According to ωB97M-V//ωB97X-D3(BJ), the gas-phase ligand exchange MoF6 + BH3 → MoHF5 + BH2F (remark: not checked against measurements) has an activation enthalpy at 298 K (from separated reactants, singlet path) of 23.5 kJ/mol. According to DFT-LDA, polar orthorhombic (Pca21) ZrO2 with Sr on 3.12% of the cation sites and compensating vacancies on 1.56% of the O sites (lattice-matched to the polar phase's (111) plane under -3% biaxial strain, own minimum-energy orientation, cation disorder from a single Zr31SrO63 SQS) (remark: not checked against measurements) has an energy relative to the polar Pca21 film of -0.3 meV per formula unit. At the transition-state theory on HSE06-D3(BJ)//r2SCAN+rVV10 level, the etch step (*O)2Si(OH)2 + HF(g) → (*O)2SiF(OH) + H2O(g) (HF replacing OH) on OH-covered SiO2 (0001) surface (α-quartz model) with 9.7 silanediol-type hydroxyls per nm², counted as OH (surface unit cell of 1.44 nm²) (remark: r2SCAN+rVV10 missed its lab check on barriers) shows a log10 of the rate of crossing the barrier in s⁻¹ (from the gas at 1 Torr, per free site, 25 °C) of -7.8, a log10 of the rate of crossing the barrier in s⁻¹ (from the gas at 1 Torr, per free site, 250 °C) of -3.5, a log10 of the rate of crossing the barrier in s⁻¹ (from the gas at 1 Torr, per free site, 600 °C) of -1.3, a log10 of the rate constant of crossing the barrier in s⁻¹ (from the adsorbed state, 25 °C) of -6.3, a log10 of the rate constant of crossing the barrier in s⁻¹ (from the adsorbed state, 250 °C) of 1.7 and a log10 of the rate constant of crossing the barrier in s⁻¹ (from the adsorbed state, 600 °C) of 5.9. At the RPBE ΔSCF on r2SCAN+rVV10 geometries level, a Zn atom (bonded to 2 C, and to 2 Ru of the surface) of intact adsorbed ZnMe2 on bare RuAl (110) substrate (areal coverage of 1.00 per square nanometer) (remark: not checked against measurements; at best metastable, as a reacted form is lower) shows a core-level Zn 2p3/2 binding-energy shift (relative to Zn bonded to 2 C in gaseous ZnMe2, after adding the adsorbate-free surface's work function) of -2.71 eV.